When La4SiN2 in Cmcm, no. 63 is calculated with r2SCAN, the resistivity times mean free path along worst axis is 52.0 ×10⁻¹⁶ Ω m².

We ran r2SCAN on NH4RbBr2 in I41/amd, no. 141 and found that its field gradient Vzz (Br) is 2.55 ×10²¹ V/m², its field gradient's asymmetry (Br) is 0.62, its quadrupole coupling size (Br) is 19.0 MHz and its highest NQR line (Br) is 10.1 MHz.

We ran r2SCAN shifted to the HSE06 gap on Cr2InTlO8 in P-3m1, no. 164 and found that its onset of direct absorption at 1 per μm is 4.11 eV, its theoretical onset above band gap is 0.09 eV, its onset of direct absorption at 10 per μm is 4.17 eV, its direct absorption at 589 nm is 0.00 per μm and its efficiency of an ideal solar cell 0.5 μm thick by direct absorption is 0.0 %.

When BaP in C2/m, no. 12 is calculated with r2SCAN+rVV10, the bulk over shear modulus is 2.20, the longitudinal sound speed is 3.74 km/s, the transverse sound speed is 1.99 km/s, the mean sound speed is 2.22 km/s, the Debye temperature is 212 K and the minimum lattice thermal conductivity is 0.44 W/(m K).

When Sr2RaTe3 in P-3m1, no. 164 is calculated with r2SCAN+rVV10 shifted to the HSE06 gap, the refractive index at long wavelengths is 2.32, the electronic permittivity is 5.37, the refractive index at 589 nm is 2.49, the birefringence at long wavelengths is 0.012, the birefringence at 589 nm is 0.021 and the onset of direct absorption at 1 per μm is 3.01 eV.

When Bi2VHf6 in P-62m, no. 189 is calculated with r2SCAN + SOC, the orbital moments (spins along b, V) is -0.055 μB and the orbital moments (spins along c, V) is -0.044 μB.

We ran r2SCAN on Sc3RhGaAl2Si2 in Amm2 and found that its reflectance (450 nm) is 52 %, its reflectance (550 nm) is 46 %, its reflectance (633 nm) is 50 % and its reflectance (650 nm) is 50 %.

We ran r2SCAN shifted to the HSE06 gap on AuAlS2 in Cc and found that its theoretical onset above band gap is 0.90 eV, its onset of direct absorption at 10 per μm is 3.46 eV, its direct absorption at 589 nm is 0.00 per μm and its efficiency of an ideal solar cell 0.5 μm thick by direct absorption is 2.9 %.

When SnRuMg in Imma, no. 74 is calculated with r2SCAN, the permittivity at 633 nm (ε1) is 0.91 and the permittivity at 633 nm (ε2) is 9.5.

When ZrNi2Te3 in P21/m, no. 11 is calculated with r2SCAN+rVV10, the mean Bader charge (Ni) is -0.14 e, the mean Bader charge (Zr) is 1.65 e and the mean Bader charge (Te) is -0.45 e.

We ran r2SCAN on Pd4ZrHf2P4 in Pm, no. 6 and found that its elastic constant (C11) is 196 GPa, its elastic constant (C12) is 113 GPa, its elastic constant (C13) is 103 GPa, its elastic constant (C22) is 233 GPa, its elastic constant (C23) is 120 GPa and its elastic constant (C33) is 280 GPa.

We ran r2SCAN on Ag5Sn2 in C2/c and found that its mean Bader charge (Ag) is -0.08 e and its mean Bader charge (Sn) is 0.21 e.

We ran r2SCAN+U on NiCu2O3 in Pmmn, no. 59 and found that its electron effective mass is 3.30 electron masses.

We ran r2SCAN on Sn3Y4 in I-43d, no. 220 and found that its mean Bader basin volume (Y) is 18.2 Å³ and its mean Bader basin volume (Sn) is 42.7 Å³.

We ran r2SCAN on hcp Tl and found that its formation energy is 0.0 eV per atom.

When KF6H in C2/m, no. 12 is calculated with r2SCAN + SOC, the valence spin splitting is 0.00 meV, the valence spin splitting coefficient α is 0.00 eV Å, the conduction spin splitting is 0.00 meV and the conduction spin splitting coefficient α is 0.00 eV Å.

We ran r2SCAN on BiIn3Au4Ba2 in P-4m2, no. 115 and found that its nearest neighbours (Au–In) is 2.71 Å, its nearest neighbours (Au–Bi) is 2.93 Å and its nearest neighbours (Ba–Au) is 3.63 Å.

When AuPt3Pd12 in P4/mmm, no. 123 is calculated with r2SCAN, the magnetisation is 0.26 T and the spin polarisation at Fermi level is -44 %.

When RbAg(HF2)2 in I222 is calculated with r2SCAN, the nearest neighbours (H–F) is 1.14 Å, the nearest neighbours (Ag–F) is 2.38 Å and the nearest neighbours (Rb–F) is 2.83 Å.

When BaCu3Al2 in Cmcm is calculated with r2SCAN, the resistivity times mean free path along worst axis is 25.7 ×10⁻¹⁶ Ω m².

We ran HSE06 on C8H12N2O3 in P-1 and found that its theoretical band gap is 4.1 eV.

When C14H14BrNO4 in P21 is calculated with r2SCAN+rVV10, the electrons per atom (filled shells, N 2p) is 1.9, the band centre from the valence band top (filled shells, N 2p) is -8.34 eV, the electrons per atom (filled shells, Br 4p) is 5.0 and the band centre from the valence band top (filled shells, Br 4p) is -2.24 eV.

We ran r2SCAN on Rb3GdF6 in C2/m and found that its theoretical least direct gap is 6.03 eV.

When AlWGe in F222, no. 22 is calculated with r2SCAN, the states at Fermi level with spin-orbit coupling is 0.43 per eV per atom.